Relaxed structures from a DFT study of these cases:
- a 2-atom Nb cluster on bare monoclinic HfO2(-111)
- a single Nb adatom on bare monoclinic HfO2(-111)
- a 3-atom Nb cluster on bare monoclinic HfO2(-111)
- a 4-atom Nb cluster on bare monoclinic HfO2(-111)
- a 5-atom Nb cluster on bare monoclinic HfO2(-111)
- a 6-atom Nb cluster on bare monoclinic HfO2(-111)

They can include metastable forms and reference structures, such as a clean host or a free molecule. Learned potentials proposed many of the starting structures, and made any amorphous part.

A slab (Hf36Nb4O72, net moment 2 μB), relaxed in PBEsol with the first 36 atoms held:
112
Lattice="11.8704 0 0 -4.9449 11.0328 0 0 0 27.3" pbc="T T F"
O 7.924 3.174 2
O 2.319 6.852 2
O -3.286 10.529 2
O 10.59 0.416 2.448
O 4.985 4.093 2.448
O -0.62 7.771 2.448
O 4.385 0.5 2.553
O -1.22 4.177 2.553
O 5.045 7.855 2.553
O 8.164 0.628 2.949
Hf 9.442 2.306 2.904
O 2.559 4.306 2.949
Hf 3.837 5.984 2.904
O -3.046 7.983 2.949
Hf -1.768 9.662 2.904
O 1.771 1.988 3.136
O 8.036 5.665 3.136
O 2.431 9.343 3.136
Hf 3.79 2.556 3.16
Hf -1.815 6.234 3.16
Hf 4.451 9.911 3.16
Hf 6.25 0.095 3.445
Hf 0.579 0.316 3.425
Hf 0.645 3.772 3.445
Hf 6.844 3.994 3.425
Hf 6.91 7.45 3.445
Hf 1.239 7.671 3.425
O 5.826 2.098 3.943
O 0.221 5.776 3.943
O 6.486 9.454 3.943
O -0.571 2.208 4.154
O 5.695 5.886 4.154
O 0.09 9.564 4.154
O 8.513 3.06 4.492
O 2.908 6.738 4.492
O -2.697 10.416 4.492
O 3.735 2.896 5.13
O -1.882 6.577 5.136
O 4.405 10.242 5.127
O 6.636 0.18 5.491
O 1.021 3.833 5.498
O 7.307 7.537 5.505
O 0.236 0.263 5.732
O 6.495 3.949 5.73
O 0.883 7.632 5.723
Hf 5.477 2.023 6.021
Hf 6.16 9.36 6.024
Hf -0.139 5.712 6.061
O 4.209 0.429 6.18
O -1.398 4.098 6.213
O 4.876 7.786 6.194
Hf -0.283 2.244 6.268
Hf 5.989 5.94 6.291
Hf 0.369 9.597 6.266
Hf 8.523 3.545 6.489
Hf 2.922 7.191 6.481
Hf -2.674 10.889 6.49
O 9.633 1.676 6.552
O 4.052 5.348 6.579
O -1.563 9.041 6.596
Hf 8.385 0.095 6.711
Hf 2.766 3.779 6.739
Hf -2.796 7.412 6.8
O 2.429 9.188 7.025
O 1.757 1.842 7.067
O 8.001 5.522 7.081
O 1.626 5.604 7.209
O 7.205 1.91 7.267
O -3.98 9.271 7.292
O 4.525 2.866 7.645
O 5.193 10.257 7.629
O -1.113 6.541 7.665
O -0.287 2.644 8.302
O 5.964 6.417 8.318
O 0.432 10.119 8.283
O 8.791 3.52 8.586
O 3.265 7.274 8.613
O -2.379 10.952 8.611
O 8.043 0.01 8.804
O 2.471 3.69 8.821
O -3.175 7.366 8.916
Hf 2.168 9.13 9.217
Hf 1.441 1.788 9.307
Hf 7.575 1.986 9.312
Hf -3.601 9.383 9.336
Hf 7.607 5.476 9.361
Hf 2.029 5.706 9.368
O 0.784 7.501 9.467
Hf 4.467 3.173 9.619
O 6.471 3.765 9.649
Hf 5.157 10.618 9.585
O 0.245 0.156 9.689
O 0.07 5.071 9.696
Hf -1.328 3.415 9.822
Hf -1.188 6.866 9.809
O 5.707 1.426 9.906
Hf 5.051 7.219 9.934
O 6.36 8.869 9.861
Hf -0.549 10.783 9.861
O 9.451 1.609 10.237
O 3.269 1.642 10.317
O 3.989 5.216 10.32
O 9.464 5.246 10.288
O -1.779 9.057 10.259
O 3.963 9.137 10.302
O 0.362 2.679 10.82
O 6.585 6.319 10.804
O 0.983 9.8 10.809
Nb 1.257 7.763 11.543
Nb 0.618 4.633 11.713
Nb 2.764 5.527 12.055
Nb -0.281 6.755 12.892

A slab (Hf36Nb4O72, net moment 2 μB), relaxed in rev-vdW-DF2 with the first 36 atoms held:
112
Lattice="11.8704 0 0 -4.9449 11.0328 0 0 0 27.3" pbc="T T F"
O 7.924 3.174 2
O 2.319 6.852 2
O -3.286 10.529 2
O 10.59 0.416 2.448
O 4.985 4.093 2.448
O -0.62 7.771 2.448
O 4.385 0.5 2.553
O -1.22 4.177 2.553
O 5.045 7.855 2.553
O 8.164 0.628 2.949
Hf 9.442 2.306 2.904
O 2.559 4.306 2.949
Hf 3.837 5.984 2.904
O -3.046 7.983 2.949
Hf -1.768 9.662 2.904
O 1.771 1.988 3.136
O 8.036 5.665 3.136
O 2.431 9.343 3.136
Hf 3.79 2.556 3.16
Hf -1.815 6.234 3.16
Hf 4.451 9.911 3.16
Hf 6.25 0.095 3.445
Hf 0.579 0.316 3.425
Hf 0.645 3.772 3.445
Hf 6.844 3.994 3.425
Hf 6.91 7.45 3.445
Hf 1.239 7.671 3.425
O 5.826 2.098 3.943
O 0.221 5.776 3.943
O 6.486 9.454 3.943
O -0.571 2.208 4.154
O 5.695 5.886 4.154
O 0.09 9.564 4.154
O 8.513 3.06 4.492
O 2.908 6.738 4.492
O -2.697 10.416 4.492
O 3.73 2.9 5.145
O 4.4 10.241 5.142
O -1.885 6.579 5.151
O 6.641 0.181 5.505
O 1.027 3.836 5.513
O 7.31 7.539 5.519
O 0.881 7.629 5.744
O 0.232 0.261 5.753
O 6.491 3.948 5.751
Hf 5.477 2.027 6.043
Hf 6.16 9.363 6.046
Hf -0.137 5.714 6.084
O 4.207 0.429 6.199
O -1.399 4.097 6.229
O 4.872 7.785 6.217
Hf -0.283 2.245 6.291
Hf 5.989 5.94 6.316
Hf 0.37 9.599 6.29
Hf 8.522 3.539 6.509
Hf 2.919 7.184 6.505
Hf -2.676 10.884 6.511
O 9.632 1.671 6.571
O 4.051 5.343 6.604
O -1.564 9.036 6.618
Hf 8.382 0.086 6.74
Hf 2.762 3.77 6.771
Hf -2.798 7.403 6.827
O 1.758 1.839 7.096
O 8.003 5.518 7.109
O 2.428 9.184 7.058
O 7.198 1.905 7.306
O 1.618 5.598 7.257
O -3.987 9.266 7.331
O 4.527 2.856 7.689
O -1.11 6.53 7.705
O 5.197 10.249 7.673
O -0.293 2.636 8.343
O 0.422 10.111 8.327
O 5.959 6.408 8.361
O 8.803 3.516 8.62
O -2.376 10.949 8.646
O 3.261 7.272 8.657
O 8.042 0.004 8.848
O 2.465 3.684 8.872
O -3.175 7.359 8.961
Hf 2.16 9.125 9.269
Hf 1.439 1.785 9.361
Hf 7.575 1.982 9.365
Hf 7.608 5.475 9.416
Hf 2.025 5.7 9.435
Hf -3.606 9.379 9.387
O 0.779 7.5 9.533
Hf 5.151 10.613 9.645
O 0.241 0.153 9.748
Hf 4.466 3.17 9.676
O 6.471 3.764 9.698
O 0.064 5.066 9.773
Hf -1.329 3.411 9.881
Hf -1.195 6.864 9.87
O 6.356 8.859 9.912
Hf -0.555 10.78 9.924
O 5.707 1.418 9.965
Hf 5.045 7.209 9.993
O 9.443 1.606 10.313
O -1.789 9.053 10.333
O 3.261 1.635 10.393
O 3.996 5.21 10.37
O 9.457 5.237 10.367
O 3.952 9.131 10.377
O 0.365 2.674 10.885
O 6.59 6.313 10.872
O 0.986 9.8 10.876
Nb 1.25 7.751 11.64
Nb 0.628 4.63 11.818
Nb 2.787 5.527 12.146
Nb -0.331 6.755 12.979

A slab (Hf36Nb5O72, net moment 1 μB), relaxed in r2SCAN+rVV10 with the first 36 atoms held:
113
Lattice="11.8704 0 0 -4.9449 11.0328 0 0 0 27.3" pbc="T T F"
O 7.924 3.174 2
O 2.319 6.852 2
O -3.286 10.529 2
O 10.59 0.416 2.448
O 4.985 4.093 2.448
O -0.62 7.771 2.448
O 4.385 0.5 2.553
O -1.22 4.177 2.553
O 5.045 7.855 2.553
O 8.164 0.628 2.949
Hf 9.442 2.306 2.904
O 2.559 4.306 2.949
Hf 3.837 5.984 2.904
O -3.046 7.983 2.949
Hf -1.768 9.662 2.904
O 1.771 1.988 3.136
O 8.036 5.665 3.136
O 2.431 9.343 3.136
Hf 3.79 2.556 3.16
Hf -1.815 6.234 3.16
Hf 4.451 9.911 3.16
Hf 6.25 0.095 3.445
Hf 0.579 0.316 3.425
Hf 0.645 3.772 3.445
Hf 6.844 3.994 3.425
Hf 6.91 7.45 3.445
Hf 1.239 7.671 3.425
O 5.826 2.098 3.943
O 0.221 5.776 3.943
O 6.486 9.454 3.943
O -0.571 2.208 4.154
O 5.695 5.886 4.154
O 0.09 9.564 4.154
O 8.513 3.06 4.492
O 2.908 6.738 4.492
O -2.697 10.416 4.492
O 3.737 2.876 5.137
O -1.877 6.589 5.135
O 4.389 10.245 5.127
O 6.638 0.18 5.492
O 1.027 3.859 5.498
O 7.297 7.519 5.508
O 0.219 0.272 5.721
O 6.492 3.93 5.734
O 0.893 7.61 5.743
Hf 5.485 2.006 6.036
Hf -0.15 5.718 6.042
Hf 6.162 9.383 6.066
O 4.216 0.432 6.238
O -1.399 4.101 6.191
Hf -0.298 2.239 6.268
Hf 5.979 5.914 6.266
O 4.894 7.766 6.253
Hf 0.396 9.59 6.262
Hf 8.537 3.523 6.467
O 4.022 5.327 6.533
Hf 2.94 7.196 6.497
Hf -2.696 10.863 6.498
O 9.63 1.684 6.579
O -1.535 9.043 6.578
Hf 2.761 3.752 6.726
Hf 8.382 0.05 6.76
Hf -2.832 7.49 6.795
O 1.746 1.841 7.027
O 8.018 5.514 7.046
O 2.473 9.161 7.038
O 7.22 1.907 7.299
O 1.605 5.58 7.297
O -3.959 9.303 7.255
O 5.147 10.283 7.609
O 4.526 2.882 7.674
O -1.125 6.534 7.652
O 0.561 10.119 8.228
O -0.248 2.731 8.301
O 5.915 6.166 8.321
O 2.537 0.02 8.631
O 8.825 3.586 8.597
O 3.224 7.204 8.631
O 2.435 3.652 8.84
O -3.228 7.331 8.87
O 3.091 11.009 8.915
Hf 7.705 5.418 9.216
Hf 1.458 1.77 9.259
Hf 7.615 2.006 9.341
Hf 1.989 5.648 9.338
O 6.218 8.732 9.43
Hf 2.021 9.079 9.366
O 0.082 0.172 9.492
Hf 4.506 3.295 9.631
Hf -3.621 9.392 9.601
O 6.517 3.802 9.732
Hf -1.157 6.844 9.686
O 0.896 7.394 9.653
O -1.443 8.95 9.662
Hf 5.053 10.456 9.657
Hf -0.543 10.965 9.68
Hf -1.255 3.46 9.846
Hf 5.062 7.141 9.847
O 5.714 1.507 9.867
O 0.082 5.073 9.886
O 9.426 1.692 10.287
O 3.869 5.25 10.268
O 9.453 5.284 10.399
O 3.858 8.927 10.389
O 3.284 1.796 10.468
O 0.236 2.489 10.848
O 6.747 6.386 10.792
O 0.784 9.812 10.807
Nb 0.199 0.543 11.642
Nb -1.302 9.164 11.721
Nb 8.442 7.246 11.914
Nb 2.573 0.346 12.045
Nb -4.138 9.24 12.584

A slab (Hf36Nb5O72, net moment 1 μB), relaxed in r2SCAN+rVV10 with the first 36 atoms held:
113
Lattice="11.8704 0 0 -4.9449 11.0328 0 0 0 27.3" pbc="T T F"
O 7.924 3.174 2
O 2.319 6.852 2
O -3.286 10.529 2
O 10.59 0.416 2.448
O 4.985 4.093 2.448
O -0.62 7.771 2.448
O 4.385 0.5 2.553
O -1.22 4.177 2.553
O 5.045 7.855 2.553
O 8.164 0.628 2.949
Hf 9.442 2.306 2.904
O 2.559 4.306 2.949
Hf 3.837 5.984 2.904
O -3.046 7.983 2.949
Hf -1.768 9.662 2.904
O 1.771 1.988 3.136
O 8.036 5.665 3.136
O 2.431 9.343 3.136
Hf 3.79 2.556 3.16
Hf -1.815 6.234 3.16
Hf 4.451 9.911 3.16
Hf 6.25 0.095 3.445
Hf 0.579 0.316 3.425
Hf 0.645 3.772 3.445
Hf 6.844 3.994 3.425
Hf 6.91 7.45 3.445
Hf 1.239 7.671 3.425
O 5.826 2.098 3.943
O 0.221 5.776 3.943
O 6.486 9.454 3.943
O -0.571 2.208 4.154
O 5.695 5.886 4.154
O 0.09 9.564 4.154
O 8.513 3.06 4.492
O 2.908 6.738 4.492
O -2.697 10.416 4.492
O 3.738 2.902 5.132
O -1.887 6.572 5.136
O 4.408 10.242 5.125
O 6.639 0.184 5.493
O 1.021 3.83 5.504
O 7.307 7.537 5.506
O 0.238 0.263 5.739
O 6.495 3.952 5.732
O 0.879 7.629 5.728
Hf 5.476 2.032 6.028
Hf 6.166 9.362 6.028
Hf -0.14 5.716 6.076
O 4.215 0.43 6.18
O -1.393 4.095 6.234
O 4.879 7.788 6.203
Hf -0.283 2.24 6.279
Hf 5.98 5.94 6.291
Hf 0.371 9.593 6.263
Hf 8.528 3.55 6.491
Hf 2.924 7.189 6.483
Hf -2.663 10.885 6.485
O 9.625 1.682 6.551
O 4.047 5.345 6.567
O -1.56 9.036 6.592
Hf 8.384 0.096 6.701
Hf 2.764 3.779 6.741
Hf -2.79 7.404 6.801
O 2.438 9.187 7.011
O 1.783 1.837 7.053
O 7.99 5.528 7.083
O 1.622 5.604 7.222
O 7.205 1.927 7.273
O -3.977 9.27 7.302
O 5.201 10.265 7.622
O 4.526 2.867 7.66
O -1.126 6.532 7.667
O -0.278 2.571 8.317
O 5.929 6.381 8.335
O 0.439 10.112 8.278
O 8.79 3.55 8.611
O 3.259 7.265 8.608
O -2.361 10.941 8.608
O 8.038 0.01 8.785
O 2.465 3.691 8.832
O -3.176 7.36 8.935
Hf 2.183 9.125 9.206
Hf 1.47 1.754 9.273
Hf 7.571 1.981 9.313
Hf 7.555 5.489 9.344
Hf -3.603 9.372 9.345
Hf 1.999 5.707 9.388
O 0.785 7.489 9.484
Hf 4.457 3.194 9.635
Hf 5.174 10.617 9.576
O 0.267 0.137 9.712
O 6.46 3.769 9.653
O 0.042 5.045 9.71
Hf -1.351 3.376 9.845
O 6.362 8.848 9.841
O 5.719 1.427 9.911
Hf -1.194 6.928 9.862
Hf -0.52 10.79 9.86
Hf 5.006 7.222 9.97
O 9.457 1.575 10.217
O 3.287 1.641 10.321
O 3.935 5.225 10.343
O -1.751 9.065 10.261
O 3.975 9.15 10.281
O 9.425 5.253 10.362
O 0.461 2.656 10.808
O 6.571 6.313 10.815
O 1.035 9.797 10.791
Nb 1.295 7.727 11.596
Nb 0.525 4.5 11.71
Nb 2.739 5.733 12.115
Nb -1.876 5.166 12.398
Nb -0.591 6.961 12.896

A slab (Hf36Nb5O72, net moment 1 μB), relaxed in r2SCAN+rVV10 with the first 36 atoms held:
113
Lattice="11.8704 0 0 -4.9449 11.0328 0 0 0 27.3" pbc="T T F"
O 7.924 3.174 2
O 2.319 6.852 2
O -3.286 10.529 2
O 10.59 0.416 2.448
O 4.985 4.093 2.448
O -0.62 7.771 2.448
O 4.385 0.5 2.553
O -1.22 4.177 2.553
O 5.045 7.855 2.553
O 8.164 0.628 2.949
Hf 9.442 2.306 2.904
O 2.559 4.306 2.949
Hf 3.837 5.984 2.904
O -3.046 7.983 2.949
Hf -1.768 9.662 2.904
O 1.771 1.988 3.136
O 8.036 5.665 3.136
O 2.431 9.343 3.136
Hf 3.79 2.556 3.16
Hf -1.815 6.234 3.16
Hf 4.451 9.911 3.16
Hf 6.25 0.095 3.445
Hf 0.579 0.316 3.425
Hf 0.645 3.772 3.445
Hf 6.844 3.994 3.425
Hf 6.91 7.45 3.445
Hf 1.239 7.671 3.425
O 5.826 2.098 3.943
O 0.221 5.776 3.943
O 6.486 9.454 3.943
O -0.571 2.208 4.154
O 5.695 5.886 4.154
O 0.09 9.564 4.154
O 8.513 3.06 4.492
O 2.908 6.738 4.492
O -2.697 10.416 4.492
O 3.737 2.895 5.134
O -1.875 6.578 5.116
O 4.394 10.234 5.136
O 6.64 0.18 5.499
O 1.029 3.835 5.504
O 7.297 7.541 5.499
O 0.235 0.267 5.736
O 6.492 3.937 5.737
O 0.882 7.634 5.724
Hf 5.485 2.028 6.028
Hf -0.114 5.703 6.045
Hf 6.152 9.372 6.03
O 4.214 0.43 6.192
O -1.384 4.089 6.215
O 4.889 7.785 6.235
Hf -0.288 2.24 6.29
Hf 5.983 5.923 6.299
Hf 0.372 9.595 6.276
Hf 8.54 3.538 6.49
Hf 2.929 7.201 6.494
Hf -2.669 10.898 6.488
O 9.625 1.668 6.555
O 4.043 5.35 6.567
O -1.563 9.038 6.607
Hf 8.375 0.079 6.733
Hf 2.767 3.783 6.746
Hf -2.821 7.416 6.739
O 8.023 5.518 7.033
O 1.773 1.847 7.067
O 2.42 9.185 7.05
O 1.634 5.627 7.219
O 7.217 1.913 7.291
O -3.989 9.281 7.285
O 4.533 2.873 7.647
O -1.145 6.511 7.597
O 5.197 10.271 7.645
O -0.309 2.564 8.328
O 5.957 6.274 8.331
O 0.437 10.123 8.298
O 8.81 3.574 8.623
O -2.4 10.941 8.618
O 3.262 7.308 8.653
O 2.465 3.708 8.835
O 3.098 11.014 8.838
O -3.198 7.343 8.854
Hf 1.429 1.796 9.309
Hf 7.595 1.982 9.331
Hf 7.614 5.443 9.327
Hf 2.116 9.117 9.293
Hf -3.623 9.362 9.324
Hf 2.042 5.731 9.392
O 0.757 7.531 9.43
Hf 4.486 3.18 9.616
O 0.072 5.054 9.574
Hf -1.203 6.912 9.636
Hf 5.167 10.622 9.604
O 0.248 0.136 9.74
O 6.498 3.737 9.695
O 6.324 8.844 9.799
Hf -0.577 10.817 9.845
O 5.723 1.4 9.889
Hf -1.297 3.44 9.892
Hf 5.079 7.154 10.009
O 9.469 1.594 10.239
O -1.765 9.003 10.196
O 3.275 1.656 10.317
O 4.05 5.17 10.263
O 9.459 5.296 10.436
O 3.929 9.173 10.451
O 0.427 2.732 10.809
O 6.68 6.311 10.8
O 0.855 9.775 10.859
Nb 0.592 4.723 11.708
Nb 0.831 7.713 11.68
Nb 3.012 5.876 12.105
Nb 3.154 8.188 12.22
Nb -1.405 5.734 12.304

A slab (Hf36Nb5O72, net moment 1 μB), relaxed in r2SCAN+rVV10 with the first 36 atoms held:
113
Lattice="11.8704 0 0 -4.9449 11.0328 0 0 0 27.3" pbc="T T F"
O 7.924 3.174 2
O 2.319 6.852 2
O -3.286 10.529 2
O 10.59 0.416 2.448
O 4.985 4.093 2.448
O -0.62 7.771 2.448
O 4.385 0.5 2.553
O -1.22 4.177 2.553
O 5.045 7.855 2.553
O 8.164 0.628 2.949
Hf 9.442 2.306 2.904
O 2.559 4.306 2.949
Hf 3.837 5.984 2.904
O -3.046 7.983 2.949
Hf -1.768 9.662 2.904
O 1.771 1.988 3.136
O 8.036 5.665 3.136
O 2.431 9.343 3.136
Hf 3.79 2.556 3.16
Hf -1.815 6.234 3.16
Hf 4.451 9.911 3.16
Hf 6.25 0.095 3.445
Hf 0.579 0.316 3.425
Hf 0.645 3.772 3.445
Hf 6.844 3.994 3.425
Hf 6.91 7.45 3.445
Hf 1.239 7.671 3.425
O 5.826 2.098 3.943
O 0.221 5.776 3.943
O 6.486 9.454 3.943
O -0.571 2.208 4.154
O 5.695 5.886 4.154
O 0.09 9.564 4.154
O 8.513 3.06 4.492
O 2.908 6.738 4.492
O -2.697 10.416 4.492
O 3.74 2.897 5.131
O -1.865 6.568 5.132
O 4.384 10.267 5.142
O 6.645 0.166 5.512
O 1.037 3.858 5.491
O 7.288 7.536 5.493
O 0.231 0.258 5.731
O 6.482 3.943 5.729
O 0.892 7.618 5.736
Hf -0.117 5.684 6.03
Hf 6.107 9.395 6.043
Hf 5.506 2.022 6.072
O 4.227 0.412 6.223
Hf -0.275 2.234 6.247
O -1.397 4.115 6.215
O 4.866 7.779 6.195
Hf 5.966 5.92 6.273
Hf 0.391 9.593 6.269
Hf 8.509 3.509 6.492
Hf 2.926 7.225 6.496
Hf -2.665 10.875 6.472
O 9.667 1.688 6.586
O 4.032 5.355 6.6
O -1.575 9.01 6.564
Hf -2.849 7.43 6.718
Hf 8.377 0.112 6.818
Hf 2.786 3.732 6.757
O 1.813 1.808 7.023
O 8.002 5.522 7.027
O 2.421 9.205 7.088
O 7.253 1.936 7.281
O 1.609 5.597 7.285
O -4.011 9.255 7.275
O 4.489 2.862 7.649
O -1.089 6.552 7.666
O 5.163 10.222 7.673
O -0.088 2.789 8.193
O 6.016 6.416 8.312
O 0.349 9.957 8.295
O 8.833 3.726 8.621
O 3.216 7.244 8.609
O -2.449 10.905 8.592
O -3.182 7.343 8.825
O 8.021 0.001 8.923
O 2.413 3.681 8.886
Hf 1.382 1.733 9.287
Hf 7.7 5.468 9.287
Hf 2.004 5.708 9.321
Hf -3.663 9.33 9.312
Hf 2.057 9.201 9.393
O 6.397 3.832 9.502
Hf 7.717 2.058 9.588
Hf -1.191 3.671 9.618
Hf -1.109 7.004 9.609
O 0.232 0.058 9.68
O 5.668 1.396 9.672
O 9.838 1.593 9.669
Hf 4.402 3.217 9.688
O 0.893 7.527 9.713
Hf 5.102 10.514 9.718
Hf -0.657 10.794 9.782
O 0.099 5.235 9.853
Hf 4.998 7.125 9.867
O 6.352 8.744 9.898
O -1.776 8.971 10.226
O 3.213 1.612 10.31
O 3.818 5.325 10.262
O 3.879 8.937 10.363
O -2.331 5.528 10.453
O 0.198 2.533 10.762
O 0.918 10.098 10.842
O 6.454 6.102 10.876
Nb 10.253 1.933 11.719
Nb 6.58 4.055 11.681
Nb 5.798 1.316 11.8
Nb 8.911 4.109 12.03
Nb 7.917 1.485 12.528

A slab (Hf36Nb5O72, net moment 1 μB), relaxed in r2SCAN+rVV10 with the first 36 atoms held:
113
Lattice="11.8704 0 0 -4.9449 11.0328 0 0 0 27.3" pbc="T T F"
O 7.924 3.174 2
O 2.319 6.852 2
O -3.286 10.529 2
O 10.59 0.416 2.448
O 4.985 4.093 2.448
O -0.62 7.771 2.448
O 4.385 0.5 2.553
O -1.22 4.177 2.553
O 5.045 7.855 2.553
O 8.164 0.628 2.949
Hf 9.442 2.306 2.904
O 2.559 4.306 2.949
Hf 3.837 5.984 2.904
O -3.046 7.983 2.949
Hf -1.768 9.662 2.904
O 1.771 1.988 3.136
O 8.036 5.665 3.136
O 2.431 9.343 3.136
Hf 3.79 2.556 3.16
Hf -1.815 6.234 3.16
Hf 4.451 9.911 3.16
Hf 6.25 0.095 3.445
Hf 0.579 0.316 3.425
Hf 0.645 3.772 3.445
Hf 6.844 3.994 3.425
Hf 6.91 7.45 3.445
Hf 1.239 7.671 3.425
O 5.826 2.098 3.943
O 0.221 5.776 3.943
O 6.486 9.454 3.943
O -0.571 2.208 4.154
O 5.695 5.886 4.154
O 0.09 9.564 4.154
O 8.513 3.06 4.492
O 2.908 6.738 4.492
O -2.697 10.416 4.492
O 3.726 2.9 5.135
O -1.861 6.565 5.128
O 4.393 10.254 5.132
O 6.631 0.158 5.501
O 1.042 3.861 5.507
O 7.299 7.531 5.492
O 0.226 0.272 5.735
O 6.49 3.955 5.726
O 0.896 7.623 5.733
Hf -0.104 5.691 6.03
Hf 6.141 9.382 6.024
Hf 5.474 2.035 6.063
O 4.213 0.422 6.215
O -1.389 4.113 6.195
O 4.875 7.785 6.185
Hf -0.281 2.26 6.293
Hf 5.974 5.917 6.273
Hf 0.375 9.597 6.272
Hf 8.532 3.516 6.484
Hf 2.937 7.22 6.493
O -1.577 9.028 6.548
Hf -2.682 10.901 6.489
O 9.652 1.67 6.582
O 4.043 5.362 6.598
Hf 8.366 0.098 6.744
Hf -2.828 7.446 6.711
Hf 2.804 3.736 6.788
O 8.038 5.509 7.036
O 1.744 1.844 7.074
O 2.419 9.199 7.075
O 7.225 1.931 7.231
O 1.626 5.606 7.291
O -4.007 9.265 7.268
O -1.065 6.589 7.633
O 5.181 10.219 7.644
O 4.501 2.866 7.662
O -0.3 2.738 8.313
O 6.04 6.425 8.296
O 0.371 9.994 8.309
O 8.867 3.599 8.621
O 3.237 7.278 8.616
O -2.405 10.863 8.576
O 8.063 0.014 8.835
O -3.167 7.366 8.805
O 2.422 3.694 8.9
Hf 7.775 5.444 9.241
Hf 2.008 5.711 9.335
Hf 2.099 9.161 9.337
Hf -3.624 9.337 9.317
Hf 1.333 1.799 9.353
Hf 7.651 2.037 9.389
O 6.419 3.82 9.535
O 0.218 0.081 9.644
Hf -1.103 6.954 9.592
Hf 5.142 10.52 9.611
O 0.915 7.521 9.705
O 5.676 1.401 9.754
Hf 4.394 3.188 9.784
O 0.102 5.198 9.85
Hf -0.656 10.785 9.822
Hf -1.205 3.559 9.94
Hf 5.062 7.1 9.873
O 6.376 8.767 9.899
O 3.841 5.366 10.241
O -1.75 8.969 10.243
O 9.638 1.509 10.259
O 3.192 1.569 10.261
O -2.295 5.473 10.292
O 3.932 9.003 10.334
O 0.332 2.65 10.802
O 6.594 6.096 10.825
O 1.013 10.081 10.84
Nb 6.765 4.059 11.686
Nb 6.26 1.014 11.821
Nb 8.52 1.93 12.067
Nb 4.923 3.042 12.886
Nb 6.963 2.586 14.096

A slab (Hf36Nb5O72, net moment 1 μB), relaxed in PBEsol with the first 36 atoms held:
113
Lattice="11.8704 0 0 -4.9449 11.0328 0 0 0 27.3" pbc="T T F"
O 7.924 3.174 2
O 2.319 6.852 2
O -3.286 10.529 2
O 10.59 0.416 2.448
O 4.985 4.093 2.448
O -0.62 7.771 2.448
O 4.385 0.5 2.553
O -1.22 4.177 2.553
O 5.045 7.855 2.553
O 8.164 0.628 2.949
Hf 9.442 2.306 2.904
O 2.559 4.306 2.949
Hf 3.837 5.984 2.904
O -3.046 7.983 2.949
Hf -1.768 9.662 2.904
O 1.771 1.988 3.136
O 8.036 5.665 3.136
O 2.431 9.343 3.136
Hf 3.79 2.556 3.16
Hf -1.815 6.234 3.16
Hf 4.451 9.911 3.16
Hf 6.25 0.095 3.445
Hf 0.579 0.316 3.425
Hf 0.645 3.772 3.445
Hf 6.844 3.994 3.425
Hf 6.91 7.45 3.445
Hf 1.239 7.671 3.425
O 5.826 2.098 3.943
O 0.221 5.776 3.943
O 6.486 9.454 3.943
O -0.571 2.208 4.154
O 5.695 5.886 4.154
O 0.09 9.564 4.154
O 8.513 3.06 4.492
O 2.908 6.738 4.492
O -2.697 10.416 4.492
O 3.736 2.889 5.134
O -1.876 6.575 5.115
O 4.392 10.231 5.136
O 6.637 0.181 5.498
O 1.026 3.833 5.503
O 7.294 7.542 5.496
O 0.236 0.265 5.733
O 6.493 3.935 5.733
O 0.882 7.633 5.72
Hf 5.481 2.024 6.023
Hf -0.115 5.696 6.037
Hf 6.147 9.367 6.023
O 4.211 0.426 6.198
O -1.387 4.086 6.214
O 4.886 7.782 6.234
Hf -0.286 2.24 6.29
Hf 5.985 5.924 6.296
Hf 0.374 9.597 6.273
Hf 8.534 3.536 6.49
Hf 2.921 7.197 6.492
Hf -2.674 10.893 6.489
O 9.624 1.668 6.557
O 4.043 5.35 6.564
O -1.564 9.037 6.604
Hf 8.374 0.079 6.737
Hf 2.768 3.784 6.749
Hf -2.821 7.416 6.738
O 8.017 5.518 7.03
O 1.768 1.844 7.069
O 2.412 9.185 7.051
O 1.635 5.622 7.21
O 7.218 1.911 7.289
O -3.99 9.277 7.281
O 4.534 2.876 7.641
O -1.147 6.51 7.59
O 5.193 10.268 7.638
O -0.311 2.567 8.328
O 5.95 6.269 8.332
O 0.434 10.115 8.301
O 8.802 3.583 8.628
O 3.255 7.31 8.646
O -2.406 10.938 8.621
O 2.466 3.704 8.832
O -3.205 7.336 8.849
O 3.093 11.009 8.838
Hf 1.423 1.792 9.305
Hf 7.594 1.982 9.327
Hf 7.602 5.44 9.326
Hf 2.11 9.111 9.296
Hf -3.629 9.36 9.318
Hf 2.045 5.728 9.39
O 0.756 7.518 9.445
Hf 4.482 3.171 9.612
O 0.07 5.051 9.56
Hf -1.216 6.909 9.624
Hf 5.162 10.616 9.596
O 0.243 0.133 9.738
O 6.494 3.729 9.701
O 6.319 8.842 9.805
Hf -0.58 10.808 9.845
O 5.722 1.391 9.893
Hf -1.304 3.437 9.893
Hf 5.069 7.145 10.009
O 9.466 1.592 10.23
O -1.774 8.992 10.188
O 3.273 1.648 10.31
O 4.06 5.16 10.266
O 3.926 9.172 10.448
O 9.458 5.306 10.454
O 0.423 2.734 10.806
O 6.67 6.306 10.8
O 0.834 9.749 10.868
Nb 0.586 4.731 11.663
Nb 0.812 7.678 11.661
Nb 2.98 5.877 12.078
Nb 3.141 8.15 12.184
Nb -1.401 5.721 12.276
